Computed values

a-Si68N32 (ρ = 2.447 g/cm³) was studied in r2SCAN+rVV10 (remark: a learned potential made the glass; this method failed its lab check; its conductivities tend to be low), where its thermal conductivity (Allen-Feldman, 100 K) equals 0.426 W m-1 K-1, its thermal conductivity (Allen-Feldman, 150 K) equals 0.608 W m-1 K-1, its thermal conductivity (Allen-Feldman, 200 K) equals 0.723 W m-1 K-1, its thermal conductivity (Allen-Feldman, 250 K) equals 0.797 W m-1 K-1, its thermal conductivity (Allen-Feldman, 400 K) equals 0.905 W m-1 K-1 and its thermal conductivity (Allen-Feldman, 500 K) equals 0.936 W m-1 K-1. Within r2SCAN+rVV10, a-Sn10Si5S85 (at.%) (remark: a learned potential made the glass; this method failed its lab check; its conductivities tend to be low) is found to have a thermal conductivity (Allen-Feldman, 600 K) of 0.171 W m-1 K-1. a-Si60H27N13 (ρ = 1.966 g/cm³) was studied in r2SCAN+rVV10 (remark: a learned potential made the glass; this method failed its lab check; its conductivities tend to be low), where its thermal conductivity (Allen-Feldman, 600 K) equals 0.570 W m-1 K-1. amorphous Nb44Ti38W11Si7 oxide was studied in r2SCAN+rVV10 (remark: a learned potential made the glass; this method failed its lab check; its conductivities tend to be low), where its thermal conductivity (Allen-Feldman, 100 K) equals 0.388 W m-1 K-1, its thermal conductivity (Allen-Feldman, 150 K) equals 0.533 W m-1 K-1, its thermal conductivity (Allen-Feldman, 200 K) equals 0.637 W m-1 K-1, its thermal conductivity (Allen-Feldman, 250 K) equals 0.713 W m-1 K-1, its thermal conductivity (Allen-Feldman, 400 K) equals 0.844 W m-1 K-1 and its thermal conductivity (Allen-Feldman, 500 K) equals 0.888 W m-1 K-1. a-Ga5Sb57Se38 (at.%) was studied in r2SCAN+rVV10 (remark: a learned potential made the glass; this method failed its lab check; its conductivities tend to be low), where its thermal conductivity (Allen-Feldman, 100 K) equals 0.146 W m-1 K-1, its thermal conductivity (Allen-Feldman, 150 K) equals 0.153 W m-1 K-1, its thermal conductivity (Allen-Feldman, 200 K) equals 0.156 W m-1 K-1, its thermal conductivity (Allen-Feldman, 250 K) equals 0.157 W m-1 K-1, its thermal conductivity (Allen-Feldman, 400 K) equals 0.159 W m-1 K-1 and its thermal conductivity (Allen-Feldman, 500 K) equals 0.159 W m-1 K-1. a-(ZnO)0.494(Ga2O3)0.176(SnO2)0.165(WO3)0.165 was studied in r2SCAN+rVV10 (remark: a learned potential made the glass; this method failed its lab check; its conductivities tend to be low), where its thermal conductivity (Allen-Feldman, 100 K) equals 0.406 W m-1 K-1, its thermal conductivity (Allen-Feldman, 150 K) equals 0.529 W m-1 K-1, its thermal conductivity (Allen-Feldman, 200 K) equals 0.611 W m-1 K-1, its thermal conductivity (Allen-Feldman, 250 K) equals 0.667 W m-1 K-1, its thermal conductivity (Allen-Feldman, 400 K) equals 0.756 W m-1 K-1 and its thermal conductivity (Allen-Feldman, 500 K) equals 0.783 W m-1 K-1. Within r2SCAN+rVV10, a-Ge44As8Te24Se24 (at.%) (remark: a learned potential made the glass; this method failed its lab check; its conductivities tend to be low) is found to have a thermal conductivity (Allen-Feldman, 600 K) of 0.177 W m-1 K-1. Within r2SCAN+rVV10, a-(Ta2O5)0.77(La2O3)0.12(Al2O3)0.11 (remark: a learned potential made the glass; this method failed its lab check; its conductivities tend to be low) is found to have a thermal conductivity (Allen-Feldman, 600 K) of 0.778 W m-1 K-1. Within r2SCAN+rVV10, a-In2O3–Ga2O3 (67 mol% In2O3, 33 mol% Ga2O3) (remark: a learned potential made the glass; this method failed its lab check; its conductivities tend to be low) is found to have a thermal conductivity (Allen-Feldman, 600 K) of 0.852 W m-1 K-1. Within r2SCAN+rVV10, a-(ZrO2)0.71(Ta2O5)0.135(Al2O3)0.11(Lu2O3)0.045 (remark: a learned potential made the glass; this method failed its lab check; its conductivities tend to be low) is found to have a thermal conductivity (Allen-Feldman, 600 K) of 1.09 W m-1 K-1. Within r2SCAN+rVV10, a-In2O3–Ga2O3 (62 mol% In2O3, 38 mol% Ga2O3) (remark: a learned potential made the glass; this method failed its lab check; its conductivities tend to be low) is found to have a thermal conductivity (Allen-Feldman, 100 K) of 0.447 W m-1 K-1, a thermal conductivity (Allen-Feldman, 150 K) of 0.587 W m-1 K-1, a thermal conductivity (Allen-Feldman, 200 K) of 0.682 W m-1 K-1, a thermal conductivity (Allen-Feldman, 250 K) of 0.748 W m-1 K-1, a thermal conductivity (Allen-Feldman, 400 K) of 0.848 W m-1 K-1 and a thermal conductivity (Allen-Feldman, 500 K) of 0.878 W m-1 K-1. a-Si57N43 (ρ = 2.510 g/cm³) was studied in r2SCAN+rVV10 (remark: a learned potential made the glass; this method failed its lab check; its conductivities tend to be low), where its thermal conductivity (Allen-Feldman, 100 K) equals 0.423 W m-1 K-1, its thermal conductivity (Allen-Feldman, 150 K) equals 0.637 W m-1 K-1, its thermal conductivity (Allen-Feldman, 200 K) equals 0.786 W m-1 K-1, its thermal conductivity (Allen-Feldman, 250 K) equals 0.887 W m-1 K-1, its thermal conductivity (Allen-Feldman, 400 K) equals 1.05 W m-1 K-1 and its thermal conductivity (Allen-Feldman, 500 K) equals 1.10 W m-1 K-1. Within r2SCAN+rVV10, amorphous Ge48Te29Se23 (remark: a learned potential made the glass; this method failed its lab check; its conductivities tend to be low) is found to have a thermal conductivity (Allen-Feldman, 600 K) of 0.185 W m-1 K-1. amorphous Si57Sr24Al19 oxide was studied in r2SCAN+rVV10 (remark: a learned potential made the glass; this method failed its lab check; its conductivities tend to be low), where its thermal conductivity (Allen-Feldman, 100 K) equals 0.398 W m-1 K-1, its thermal conductivity (Allen-Feldman, 150 K) equals 0.534 W m-1 K-1, its thermal conductivity (Allen-Feldman, 200 K) equals 0.628 W m-1 K-1, its thermal conductivity (Allen-Feldman, 250 K) equals 0.696 W m-1 K-1, its thermal conductivity (Allen-Feldman, 400 K) equals 0.816 W m-1 K-1 and its thermal conductivity (Allen-Feldman, 500 K) equals 0.859 W m-1 K-1. Within r2SCAN+rVV10, a-Si0.57Ca0.22Al0.21O1.198N0.318 (remark: a learned potential made the glass; this method failed its lab check; its conductivities tend to be low) is found to have a thermal conductivity (Allen-Feldman, 100 K) of 0.452 W m-1 K-1, a thermal conductivity (Allen-Feldman, 150 K) of 0.650 W m-1 K-1, a thermal conductivity (Allen-Feldman, 200 K) of 0.789 W m-1 K-1, a thermal conductivity (Allen-Feldman, 250 K) of 0.888 W m-1 K-1, a thermal conductivity (Allen-Feldman, 400 K) of 1.06 W m-1 K-1 and a thermal conductivity (Allen-Feldman, 500 K) of 1.11 W m-1 K-1. Within r2SCAN+rVV10, a-(SiO2)0.77(CaO)0.23 (remark: a learned potential made the glass; this method failed its lab check; its conductivities tend to be low) is found to have a thermal conductivity (Allen-Feldman, 100 K) of 0.441 W m-1 K-1, a thermal conductivity (Allen-Feldman, 150 K) of 0.605 W m-1 K-1, a thermal conductivity (Allen-Feldman, 200 K) of 0.717 W m-1 K-1, a thermal conductivity (Allen-Feldman, 250 K) of 0.796 W m-1 K-1, a thermal conductivity (Allen-Feldman, 400 K) of 0.937 W m-1 K-1 and a thermal conductivity (Allen-Feldman, 500 K) of 0.988 W m-1 K-1. a-(TiO2)0.68(ZrO2)0.32 was studied in r2SCAN+rVV10 (remark: a learned potential made the glass; this method failed its lab check; its conductivities tend to be low), where its thermal conductivity (Allen-Feldman, 100 K) equals 0.491 W m-1 K-1, its thermal conductivity (Allen-Feldman, 150 K) equals 0.723 W m-1 K-1, its thermal conductivity (Allen-Feldman, 200 K) equals 0.892 W m-1 K-1, its thermal conductivity (Allen-Feldman, 250 K) equals 1.01 W m-1 K-1, its thermal conductivity (Allen-Feldman, 400 K) equals 1.21 W m-1 K-1 and its thermal conductivity (Allen-Feldman, 500 K) equals 1.27 W m-1 K-1. Within r2SCAN+rVV10, a-(ZrO2)0.857(Al2O3)0.086(Ta2O5)0.057 (remark: a learned potential made the glass; this method failed its lab check; its conductivities tend to be low) is found to have a thermal conductivity (Allen-Feldman, 100 K) of 0.466 W m-1 K-1, a thermal conductivity (Allen-Feldman, 150 K) of 0.669 W m-1 K-1, a thermal conductivity (Allen-Feldman, 200 K) of 0.819 W m-1 K-1, a thermal conductivity (Allen-Feldman, 250 K) of 0.926 W m-1 K-1, a thermal conductivity (Allen-Feldman, 400 K) of 1.10 W m-1 K-1 and a thermal conductivity (Allen-Feldman, 500 K) of 1.15 W m-1 K-1. amorphous Ge36S50Te14 was studied in r2SCAN+rVV10 (remark: a learned potential made the glass; this method failed its lab check; its conductivities tend to be low), where its thermal conductivity (Allen-Feldman, 600 K) equals 0.185 W m-1 K-1. Within r2SCAN+rVV10, amorphous Y54Si27Ti12Hf7 oxide (remark: a learned potential made the glass; this method failed its lab check; its conductivities tend to be low) is found to have a thermal conductivity (Allen-Feldman, 600 K) of 0.922 W m-1 K-1. a-(In2O3)0.418(HfO2)0.426(SnO2)0.156 was studied in r2SCAN+rVV10 (remark: a learned potential made the glass; this method failed its lab check; its conductivities tend to be low), where its thermal conductivity (Allen-Feldman, 600 K) equals 0.912 W m-1 K-1. a-(SiO2)0.62(Al2O3)0.087(MgO)0.174(SrO)0.12 was studied in r2SCAN+rVV10 (remark: a learned potential made the glass; this method failed its lab check; its conductivities tend to be low), where its thermal conductivity (Allen-Feldman, 100 K) equals 0.446 W m-1 K-1, its thermal conductivity (Allen-Feldman, 150 K) equals 0.623 W m-1 K-1, its thermal conductivity (Allen-Feldman, 200 K) equals 0.747 W m-1 K-1, its thermal conductivity (Allen-Feldman, 250 K) equals 0.835 W m-1 K-1, its thermal conductivity (Allen-Feldman, 400 K) equals 0.985 W m-1 K-1 and its thermal conductivity (Allen-Feldman, 500 K) equals 1.04 W m-1 K-1. a-Si0.83La0.1Al0.07O0.555N0.906 was studied in r2SCAN+rVV10 (remark: a learned potential made the glass; this method failed its lab check; its conductivities tend to be low), where its thermal conductivity (Allen-Feldman, 600 K) equals 1.32 W m-1 K-1. Within r2SCAN+rVV10, a-Hf0.5La0.39Si0.11O0.775N0.687 (remark: a learned potential made the glass; this method failed its lab check; its conductivities tend to be low) is found to have a thermal conductivity (Allen-Feldman, 600 K) of 0.782 W m-1 K-1. Within r2SCAN+rVV10, amorphous Hf57Sr43 oxide (remark: a learned potential made the glass; this method failed its lab check; its conductivities tend to be low) is found to have a thermal conductivity (Allen-Feldman, 600 K) of 0.755 W m-1 K-1. amorphous Ge23Ga17Se60 was studied in r2SCAN+rVV10 (remark: a learned potential made the glass; this method failed its lab check; its conductivities tend to be low), where its thermal conductivity (Allen-Feldman, 100 K) equals 0.172 W m-1 K-1, its thermal conductivity (Allen-Feldman, 150 K) equals 0.187 W m-1 K-1, its thermal conductivity (Allen-Feldman, 200 K) equals 0.194 W m-1 K-1, its thermal conductivity (Allen-Feldman, 250 K) equals 0.197 W m-1 K-1, its thermal conductivity (Allen-Feldman, 400 K) equals 0.201 W m-1 K-1 and its thermal conductivity (Allen-Feldman, 500 K) equals 0.202 W m-1 K-1. a-Ge35Sb26Se39 (at.%) was studied in r2SCAN+rVV10 (remark: a learned potential made the glass; this method failed its lab check; its conductivities tend to be low), where its thermal conductivity (Allen-Feldman, 600 K) equals 0.183 W m-1 K-1. Within r2SCAN+rVV10, a-(ZnO)0.625(SnO2)0.333(Al2O3)0.042 (remark: a learned potential made the glass; this method failed its lab check; its conductivities tend to be low) is found to have a thermal conductivity (Allen-Feldman, 600 K) of 0.892 W m-1 K-1. a-Ga7Ge13Te80 (at.%) was studied in r2SCAN+rVV10 (remark: a learned potential made the glass; this method failed its lab check; its conductivities tend to be low), where its thermal conductivity (Allen-Feldman, 600 K) equals 0.125 W m-1 K-1. Within r2SCAN+rVV10, a-(HfO2)0.779(MgO)0.195(La2O3)0.026 (remark: a learned potential made the glass; this method failed its lab check; its conductivities tend to be low) is found to have a thermal conductivity (Allen-Feldman, 100 K) of 0.405 W m-1 K-1, a thermal conductivity (Allen-Feldman, 150 K) of 0.564 W m-1 K-1, a thermal conductivity (Allen-Feldman, 200 K) of 0.686 W m-1 K-1, a thermal conductivity (Allen-Feldman, 250 K) of 0.773 W m-1 K-1, a thermal conductivity (Allen-Feldman, 400 K) of 0.913 W m-1 K-1 and a thermal conductivity (Allen-Feldman, 500 K) of 0.956 W m-1 K-1. a-(Bi2O3)0.333(TiO2)0.667 was studied in r2SCAN+rVV10 (remark: a learned potential made the glass; this method failed its lab check; its conductivities tend to be low), where its thermal conductivity (Allen-Feldman, 600 K) equals 0.842 W m-1 K-1. a-B57N31H12 (ρ = 2.640 g/cm³) was studied in r2SCAN+rVV10 (remark: a learned potential made the glass; this method failed its lab check; its conductivities tend to be low), where its thermal conductivity (Allen-Feldman, 600 K) equals 2.78 W m-1 K-1.